DFT results

1. [TeO2F2]²⁻ anion in water, seesaw geometry, singlet state: ωB97M-V/SMD//B3LYP-D4 with no outer waters ε_HOMO -9.082 eV, E_LUMO (possibly a diffuse state) 0.935 eV, continuum-model energy of solvation -942.6 kJ/mol, μ about the COM 8.18 D
2. [Hg(C3H4N2)2(H2O)2]²⁺(aq), roughly seesaw, singlet, ligand bound by 2 ring N, protonated at ring N ×2; ligand, in any protonation state: imidazole: ωB97M-V/SMD//B3LYP-D4 with no outer waters ε_HOMO -9.735 eV, E_LUMO (possibly a diffuse state) 0.414 eV, continuum-model energy of solvation -755.8 kJ/mol, μ about the COM 6.12 D
3. aqueous [Bi(H2PO4)2(H2O)4]⁺, distorted pentagonal pyramidal, singlet, ligand bound by 2 phosphoryl O, protonated at phosphoryl O ×4; ligand, in any protonation state: phosphate: ωB97M-V/SMD//B3LYP-D4 with no outer waters ε_HOMO -10.933 eV, E_LUMO (possibly a diffuse state) 0.332 eV, continuum-model energy of solvation -444.1 kJ/mol, μ about the COM 20.40 D
4. [Ce(CHO2)(H2O)7]²⁺(aq), dodecahedral, doublet, ligand bound by 1 carboxyl O; ligand, in any protonation state: formate: ωB97M-V/SMD//B3LYP-D4 with no outer waters ε_HOMO -9.150 eV, E_LUMO (possibly a diffuse state) 0.251 eV, continuum-model energy of solvation -1014.8 kJ/mol, μ about the COM 21.28 D